Computed values

Task: estimate the r²SCAN+rVV10 result for the reaction Al-O + H2O → Al-OH + H-O of one molecule with one Al-O bond in amorphous Zr2Al2O7 (at one 1.81 Å bond picked for a low transition state, with the attacked Al bonded to 5 O, and the leaving O to 1 Al and 2 Zr at angles of 101° and 125° to the bond, in the product) (remark: a learned potential made the glass; other bonds change too; the attacked bond doesn't fully break).
Answer: distance of the departing oxygen atom from the attacked aluminum atom 1.94 Å, Al···O separation of the attacked centre and the guest molecule's O 1.93 Å, separation between the incoming molecule's O and the transferred H 1.90 Å and distance d(O–H) between the leaving and transferred atoms 0.98 Å

Task: estimate the rev-vdW-DF2 result for HN(CH₃)₂(a) → CH₃NHCH₂(a) + H(a) on the Si-terminated (111) face of CoSi₂ (remark: this method missed its lab check).
Answer: activation energy (Ea) relative to the adsorbed reactant state 1.26 eV and saddle-point energy with respect to the gaseous reactant 0.02 eV

Task: estimate the HISS result for interstitial O₂ in amorphous In-Zn-O (In:Zn = 1:3) (referenced to O₂ gas with the Fermi level at the bottom of the conduction band, in the configuration beside a void that for defect charge 0 is triplet O₂, one oxygen atom bonded to no metal and the other to zinc at 2.30 Å) (remark: a learned potential made the glass; not checked against measurements, and a related check on crystals missed; without dispersion; one site in one model).
Answer: E_f (q = 0) 1.36 eV, E_f (q = -1) 0.35 eV and E_f (q = -2) -0.50 eV

Task: estimate the PBEsol ΔSCF on HSE06 geometries result for the mean line of the regular O atoms inside the amorphous SiO2 in a stack of SiO2 on Si3N4 (model 2) (remark: one small model of the interface).
Answer: binding energy (BE) of oxygen 1s electrons referred to the top of the valence band of amorphous Si₃N₄, calibrated using one measured line 532.17 eV

Task: estimate the optB86b-vdW result for a 5-layer stack of WSe2 in AbA CaC BcB AbA BaB stacking (sites lettered from the bottom, anions in capitals) (remark: not checked against measurements).
Answer: VB edge position relative to E_vac on the upper side -4.976 eV and vacuum-aligned CBM (top-side vacuum reference) -3.936 eV

Task: estimate the DFT-HSE06 result for tetragonal (P42/nmc) ZrO2 with Er on 12.5% of the cation sites and compensating vacancies on 3.12% of the O sites (stress-free, one quasi-random Zr28Er4O62 cell) (remark: not checked against measurements).
Answer: min(apc, bpc, cpc) 5.122 Å, length of the middle pseudocubic axis 5.123 Å and longest cell edge in the pseudocubic setting 5.151 Å

Task: estimate the rev-vdW-DF2 result for the reaction Si(CH3)2(N(C(CH3)(NCH3))(CH3))* → Me-amd* + Si(CH3)2* on Ir(111) (Me-amd: N,N'-dimethylacetamidinate) (remark: not checked against measurements).
Answer: ΔrE for separately adsorbed species -0.42 eV

Q: What does ωB97M-V//PBE0-D3(BJ) give for the gas-phase reaction Ni(dmamp)2 + H2O → Ni(OH)(dmamp) + Hdmamp (dmamp: 1-dimethylamino-2-methyl-2-propoxo) (remark: not checked against measurements; a ground state's spin is unsure)?
A: The ΔH_rxn at 298 K is 90.8 kJ/mol, the reaction Gibbs free energy at 298 K and 1 bar is 63 kJ/mol, the reaction Gibbs free energy at 500 K and 1 bar is 44 kJ/mol and the reaction Gibbs free energy at 700 K and 1 bar is 25 kJ/mol.

Q: What does r²SCAN-D4//ωB97X-D3(BJ) give for the gas-phase ligand exchange Ru(EtCp)2 + AlH3 → RuH(EtCp) + AlH2(EtCp) (remark: not checked against measurements)?
A: The ΔrH(298 K) is 267.8 kJ/mol.

Task: estimate the ωB97X-D3(BJ) result for the product complex of the gas-phase silylation Rh(C2H4)2Cp + SiH4 → Rh(C2H4)2(SiH3) + CpH (singlet).
Answer: r_Rh–C (bond cleaved in the reaction) 2.14 Å, bond order (Mayer) of the Rh–C bond broken on going from reactants to products 1.25, r_H–Si (bond cleaved in the reaction) 4.74 Å, bond order (Mayer) of the H–Si bond broken on going from reactants to products 0.00, Rh–Si separation for the bond created by the reaction 2.23 Å and Mayer bond order for the rhodium–silicon bond established in the course of the reaction 1.07

Q: What does optB88-vdW//r²SCAN+rVV10 give for the reaction O-H* + MoCp2H2 → O-MoH(C5H5)2* + H2 (MoCp2H2 = bis(cyclopentadienyl)dihydridomolybdenum) at a full inhibitor layer of bis(dimethylamino)dimethylsilane (bound by SiMe2(NMe2)2 + H* → SiC4H12N* + C2H7N; 2.1 per nm²), less one molecule per cell, on amorphous SiO2 with 4.1 OH per nm² (1.45 nm² cell) (remark: not checked against measurements; one patch of a glass that a learned potential made; the reference layer relaxed to a lower form; the slab has a lower form)?
A: The adsorbed-product state energy with respect to the isolated reactants is -0.61 eV and the net reaction energy with reactants and products at infinite separation is -0.48 eV.

Q: What does r²SCAN + a Boltzmann size-effect model give for YPd (space group No. 63) (monocrystalline with (001) top facet, current flow in the plane of that facet and normal to [100], zero surface specularity) (remark: not checked against measurements; its bulk resistivity comes from a calculation that missed its lab check)?
A: The resistivity of a 5 nm wide square wire at 295 K is 87.4 micro-ohm cm, the resistivity of a 10 nm wide square wire at 295 K is 55.7 micro-ohm cm and the resistivity of a 20 nm wide square wire at 295 K is 40.1 micro-ohm cm.

Task: estimate the transition-state theory on ωB97M-V//r²SCAN+rVV10 result for the reaction HfCl4 → HfCl3* + Cl* at a full inhibitor layer of butylphosphonic acid (bound by BuPO3H2 + OH* → PC4H10O3* + H2O; 3.3 per nm²) on a-HfO₂ with a surface OH coverage of 6.7 per nm² (1.19 nm² supercell, gas pressure 10 Pa) (remark: not checked against measurements; a lower path may exist; from a constrained structure, not a true saddle; one patch of a glass that a learned potential made; the top may be a constrained point on the way into the layer; with estimated vibrations).
Answer: log10 k_fwd (k_fwd in s⁻¹, adsorbed reactant) at 250 °C 0.9

Task: estimate the r²SCAN+rVV10 on r²SCAN geometries result for the recoil ejection of SiF3 from the surface of hydrogen-terminated Si₀.₅Ge₀.₅ (100)-(2×1) with singly capped dimer atoms, modified by adding 3.3 × 10¹⁴ cm⁻² of HF (whole SiF₃ group kicked along the outward surface normal, 1 Si–Ge bond to the surface, group's Si atom 1.40 Å below the topmost atom, 1.22 nm² cell, 0 K) (remark: not checked against measurements).
Answer: rigid separation energy of neutral SiF₃ from the surface (no atoms relaxed) 3.21 eV

Q: What does r²SCAN on HSE06 geometries give for Hᵢ in zinc-blende silicon carbide (3C polytype, charge 0, spin 1/2, about Cs symmetry, nucleus: C with 4 Si at 1.87 to 1.89 Å, 4.42 Å from the atom with the most spin, mean of 3 alike) (remark: this charge is never the stable one; the cell is far too small for this state; in a test radical the isotropic part was over 25% off the all-electron value)?
A: The ¹³C Fermi contact term a is 30.7 MHz and the dipolar ¹³C hyperfine coupling constant T (A∥ = a_iso + 2T) is 0.32 MHz.

Task: estimate the DFT-HSE06 result for Ru adsorbed on free-standing single-layer 2H-MoTe₂ (remark: the same atoms are lower as another defect; such values missed their lab check).
Answer: (+1/0) level relative to the valence band maximum 0.55 eV, (+1/0) level's depth below the conduction band minimum 1.02 eV, CTL (+1/0) w.r.t. vacuum -4.67 eV, (0/−1) level relative to the valence band maximum 1.40 eV, (0/−1) level's depth below the conduction band minimum 0.17 eV and CTL (0/-1) w.r.t. vacuum -3.82 eV

Q: What does ωB97X-D3(BJ) give for gaseous AlOCl⁻ (doublet, anion of: chlorooxoaluminium)?
A: The Hirshfeld charge of the aluminum atom is 0.10 e, the Hirshfeld charge of the oxygen atom is -0.72 e, the Hirshfeld charge of the chlorine atom is -0.38 e, the Hirshfeld spin population ρ_spin(Al) is 0.73, the Hirshfeld spin population ρ_spin(O) is 0.16 and the Hirshfeld spin population ρ_spin(Cl) is 0.11.

Task: estimate the DFT-r2SCAN result for an O atom (neighbours Ga at 1.94 Å (which has 5 O), Zn at 2.04 Å (4 O), Zn at 2.13 Å (4 O), In at 2.16 Å (4 O); 2.65 Å from the defect) at an O vacancy (charge 0; the missing O was bonded to 3 In and 1 Zn; nearest metals In at 1.8 Å, In at 2.0 Å, Zn at 2.1 Å, In at 2.6 Å and Ga at 3.3 Å) in amorphous InGaZnO_x (In/Ga/Zn molar ratio 2/1/1) (remark: such values missed their lab check; a learned potential made the glass).
Answer: ¹⁷O quadrupolar coupling constant C_Q 2.34 MHz and asymmetry parameter η of the electric field gradient tensor 0.43

Q: What does RPBE on r²SCAN geometries give for vacancy-mediated migration of copper in titanium (space group No. 194) (on the Ti sublattice, in a pair with one Ti vacancy) (remark: not checked against measurements)?
A: The migration energy in the (001) plane is 0.76 eV, the upper bound on the barrier to 3D long-range migration, Em is 0.93 eV, the highest transition-state energy among the impurity hops, referenced to the ground-state impurity–vacancy complex is 0.76 eV and the solute–vacancy binding energy (positive = attractive) is 0.06 eV.

Q: What does DFT-r2SCAN give for an unsupported nanowire of diameter 1.14 nm with its axis along [2-1-10], made of tantalum nitride (space group No. 187) (periodic Ta₁₄N₁₄ cell of 28 atoms, current parallel to the wire, at 300 K) (remark: not checked against measurements; magnetic here, unlike the bulk, perhaps spuriously)?
A: The ballistic electrical conductance for a chemical potential shift of -0.2 eV is 4.96 G₀, the ballistic electrical conductance for a chemical potential shift of -0.1 eV is 4.80 G₀, the ballistic electrical conductance for a chemical potential shift of +0.1 eV is 4.89 G₀ and the ballistic electrical conductance for a chemical potential shift of +0.2 eV is 4.01 G₀.

Q: What does DFT-r2SCAN give for a free-standing 0.43 nm thick (0001) film of WC (space group P-6m2) (3 atomic layers, both faces W-terminated, 300 K, current along [11-20]) (remark: not checked against measurements)?
A: The ballistic-limit G/W is 2.64 G₀/nm, the specific ballistic conductance Gb/A is 0.480 ×10¹⁵ S/m², the specific ballistic conductance (G/A) divided by its bulk value is 1.81 and the fraction of bulk conductivity at the same constant scattering time is 2.10.

Q: What does HISS give for nitrogen substituting for oxygen in amorphous indium gallium oxide with In:Ga = 3:1 (where the host O had one 1.82 Å bond to Ga and two bonds to In of 2.23 and 2.24 Å) (remark: a learned potential made the glass; not checked against measurements, and a related check on crystals missed; one site in one model)?
A: The reaction energy for filling the oxygen vacancy with ½N₂ (charge state 0 → -1, Fermi level at the CBM, negative if favorable) is 0.10 eV and the reaction energy for filling the oxygen vacancy with ½N₂ (charge state +2 → -1, Fermi level at the CBM, negative if favorable) is -0.84 eV.

Q: What does r²SCAN+rVV10 give for the reaction [C5H7O2]* + TiCl4 → Cl* + [C5H7O2]TiCl3* at a full inhibitor layer of acetylacetone (enol) (bound by Hacac → C5H7O2* + ½ H2; 3.4 per nm²) on clean TiN (100) facet (in-plane cell area 1.78 nm²) (remark: not checked against measurements; from a constrained structure, not a true saddle; the top may be a constrained point on the way into the layer)?
A: The apparent activation energy relative to the separated reactants is 0.60 eV.

Q: What does r²SCAN+rVV10//rev-vdW-DF2 give for the bond-breaking step CO₂* → CO* + O* on oxygen-precovered molybdenum (110), 10.7 O nm⁻² (slab cell with a surface area of 1.12 nm²) (remark: not checked against measurements; the layer has a lower arrangement that the search missed)?
A: The ΔrE for separately adsorbed species is -1.88 eV.

Task: estimate the RPBE//rev-vdW-DF2 result for AlH2Cp adsorbed on Al/Rh-terminated RhAl(110) (remark: the same calculation in rev-vdW-DF2 missed its lab check; some starts fell apart, so it may be short-lived).
Answer: formation energy (against AlH2Cp(g)) -1.79 eV and formation energy relative to Al(s), CH₄(g) and H₂(g) 5.37 eV

Q: What does r²SCAN ΔSCF on r²SCAN+rVV10 geometries give for a surface Ni atom (bonded to 5 Si, and to 2 C of the adsorbate; 0.2 Å above the adsorbate-free surface's top heavy atom) beside reacted MgCp2 (split into C5H5Mg (on Ni) and C5H5 (on Ni and Si)) on bare NiSi(010), in the setting Pnma, whose b is the shortest axis (coverage 0.89 per nm²) (remark: its lab check passed, but had no case like this; the thin slab distorts; the surface is metastable, as it has a lower form; its calibration, in a metal, may not carry over; other products may be lower)?
A: The binding energy Eb of the nickel 2p3/2 level with respect to the Fermi energy after calibration to one experimental line is 852.81 eV.

Task: estimate the DFT-HSE06 result for gallium-site vanadium in IGZO (space group No. 10) (Ga and Zn ordered in rows, charge +1, spin 1/2, about Cs symmetry, nucleus: O with 1 V at 1.92 Å and 3 In at 2.21 to 2.29 Å, 1.92 Å from the atom with the most spin).
Answer: isotropic part of the ¹⁷O hyperfine tensor 2.58 MHz, anisotropic ¹⁷O hyperfine coupling constant b (A∥ = a + 2b) -4.45 MHz, ¹⁷O CQ -1.15 MHz, ηQ 0.67, Voronoi spin population of the atom 0.019 electrons and spin-up minus spin-down p occupation in the atom's PAW sphere 0.005 electrons

Q: What does transition-state theory on r²SCAN+rVV10 give for the reaction SiH3(NSi2H6) → SiH2(NSi2H6)* + H* at a full inhibitor layer of (dimethylamino)trimethylsilane (bound by SiMe3(NMe2) → SiC5H14N* + ½ H2; 2.0 per nm²), less one molecule per cell, on bare W(110) (1.48 nm² cell, gas at 10 Pa) (remark: not checked against measurements; assumes that the H is carried off; with estimated vibrations)?
A: The log10 of net reaction events per site per second at 150 °C, disregarding competing reactions is 4.4, the log10 of net reaction events per site per second at 250 °C, disregarding competing reactions is 4.3 and the log10 of net reaction events per site per second at 350 °C, disregarding competing reactions is 4.3.

Q: What does ωB97M-V//ωB97X-D3(BJ) give for the gas-phase DEA pathway of Si(OH)₄ with Si(OH)₃⁻ as the ionic fragment and OH as the neutral fragment (remark: not checked against measurements)?
A: The thermodynamic threshold (T = 0 K) is 4.46 eV.

Q: What does r²SCAN+rVV10 with HSE06 band edges give for Sn(Se) in wurtzite cadmium selenide (space group No. 186)?
A: The ZPL position for hole capture by a center of charge 0 is 0.94 eV, the reorganisation energy λ for hole capture by a centre of charge 0 is 0.32 eV, the average phonon energy for hole capture in charge state 0 is 14 meV, the Huang–Rhys factor (lower bound) for hole capture in the 0 charge state is 22.4, the classical energy barrier for hole capture by multiphonon emission at charge 0 is 0.30 eV and the full width at half maximum of the emission band at 300 K for hole capture at charge 0 is 0.31 eV.

Q: What does r²SCAN+rVV10 give for the etch step (*Si)GeH2Cl + HF(g) → *SiH + GeH2ClF(g) (HF breaking the last Ge-Si back bond) on Si(111), with one H on each top Si atom (1.15 nm² cell) (remark: not checked against measurements)?
A: The adsorption energy of the pre-reaction complex (negative if exothermic) is -0.32 eV, the reaction energy ΔEr (free reactants → free products) is -0.05 eV, the E(adsorbed products) − E(separated reactants) is -0.22 eV and the desorption energy of the gas-phase product is 0.17 eV.

Task: estimate the RPBE//r²SCAN+rVV10 result for the reaction As2(g) → As2* (adsorption of a growth species) on clean GaAs (111)A substrate with the (2×2) surface structure (in-plane supercell area 1.66 nm²) (remark: not checked against measurements; includes a rearrangement of the surface).
Answer: adsorption energy E_ads (negative if bound) -0.31 eV